{"compound": "Br6K3V", "space_group": "R-3c, No. 167", "method": "r2SCAN+U+rVV10", "shortest V–Br bond length [Å]": 2.57, "shortest K–Br bond length [Å]": 3.25}
{"compound": "CsF6Sb", "space_group": "R-3, No. 148", "method": "DFT-r2SCAN", "Vzz at the Cs nucleus [×10²¹ V/m²]": 4.60, "EFG asymmetry parameter η at the Cs site": 0.00, "Cs NQCC (absolute value) [MHz]": 0.382, "frequency of the uppermost Cs NQR line [MHz]": 0.082, "Vzz at the Sb nucleus [×10²¹ V/m²]": -1.33, "EFG asymmetry parameter η at the Sb site": 0.00}
{"compound": "Br2GeY2", "space_group": "R-3m, No. 166", "method": "DFT-HSE06", "computed smallest direct gap [eV]": 1.03, "computed band-gap energy (incl. SOC) [eV]": 0.50}
{"compound": "Se3Sr2", "space_group": "C2/c, No. 15", "method": "r2SCAN+rVV10", "pressure derivative of the band gap [meV/GPa]": -17.6, "computed band gap volume deformation potential [eV]": 0.73, "computed rate of change of the minimum vertical gap with the natural logarithm of volume [eV]": 0.21, "incompressibility K [GPa]": 41.6}
{"compound": "C18H20N2Se2", "space_group": "P-1", "method": "r2SCAN+rVV10", "E_form [eV/atom]": 0.01}
{"compound": "ZrNb3Ru4", "space_group": "Pmmm", "method": "DFT-r2SCAN", "(ρλ)_max (worst transport axis) [×10⁻¹⁶ Ω m²]": 11.7, "spin polarisation of the current [%]": 4}
{"compound": "TaNbV2O6", "space_group": "R3", "method": "r2SCAN+U", "elastic modulus c15 [GPa]": -11.6}
{"compound": "F6InMg", "space_group": "Fm-3m, No. 225", "method": "DFT-r2SCAN", "magnetic polarization J [T]": 0.089, "DOS spin polarization at EF [%]": -100}
{"compound": "Cu6Pd12Zr", "space_group": "R-3, No. 148", "method": "DFT-r2SCAN", "computed bandgap [eV]": 0.00}
{"compound": "FeI2Br", "space_group": "Imm2", "method": "r2SCAN+U+rVV10", "average Fe Bader charge [e]": 1.24, "average I Bader charge [e]": -0.37, "average Br Bader charge [e]": -0.50}
{"compound": "Y3PdPtAgIn3", "space_group": "P-6", "method": "DFT-r2SCAN", "E_form [eV/atom]": -0.86}
{"compound": "Cu5Ge", "space_group": "Cmmm, No. 65", "method": "DFT-r2SCAN", "spectral extent of optical hyperbolicity [eV]": 0.00, "mean imaginary dielectric constant ε₂ due to interband transitions at wavelengths of 800 to 2500 nm": 28}